DFT results

- Ir1 La8 Ru1 Zn6 (No. 65): r2SCAN meta-GGA ρ 7.367 g/cm3, average distance from each atom to its closest neighbor 3.171 Å, cell length a 7.374 Å, b-axis lattice constant 14.90 Å, c-axis length 7.374 Å, average distance between Ru and its 8 nearest neighbours 3.159 Å